Calculated properties

compound & symmetry & case & functional & remark & theoretical band gap [eV] \\
\hline
HfTiRh6 & P4/mmm & -1.2% biaxial strain in the (001) plane & HSE06 hybrid DFT & - & 0.00 \\
tetragonal PbLi$_8$ & I4/mmm, #139 & fixed Li$_8$Ge cell & DFT (PBEsol) & - & 0.00 \\
monoclinic CdCs$_2$AsH & P2$_1$/m, #11 & - & WC & - & 1.35 \\
tetragonal Al$_3$Ni$_4$La$_2$Si & P$\bar{4}$m2, #115 & fixed La$_2$Pd$_4$Al$_3$Si cell & r2SCAN meta-GGA & - & 0.00 \\
Sn2TiSe6 & P-31m & - & PBEsol+DMFT & - & 0.00 \\
monoclinic ZnAg$_2$Gd & C2/c, #15 & - & HSE06 hybrid DFT & - & 0.00 \\
triclinic CrInBF$_6$ & P1, #1 & ↑↑↓ & DFT (PBEsol) & - & 1.27 \\
Hg3S2Se & R3m & - & r²SCAN0 & - & 0.84 \\
Na2H4GaO4Cl & P4/nmm & - & evGW0@r²SCAN & - & 7.77 \\
rhombohedral MgGaInO$_4$ & R3m, #160 & - & HSE03 & - & 3.46 \\
Ta3W2Mo3 & Pmmm & +2% biaxial strain in the (001) plane & MN15-L & - & 0.00 \\
cubic URb$_2$Br$_6$ & Fm$\bar{3}$m, #225 & - & HLE17 & doubtful & 0.00 \\
monoclinic nickel diselenide (NiSe$_2$) & C2/m, #12 & (001)-plane biaxial strain: +3.6% & HSE12 & - & 0.00 \\
tetragonal W$_7$Nb & P4/mmm, #123 & +2.4% axial strain in the [110] direction & r²SCAN-L & - & 0.00 \\
cubic AgCo$_2$S$_4$ & Fd$\bar{3}$m, #227 & pressure: 7.5 GPa & HSE06 hybrid DFT & - & 0.00 \\
LaInS2 & R-3m & +3% biaxial strain in the (0001) plane & evGW0@r²SCAN & - & 2.45 \\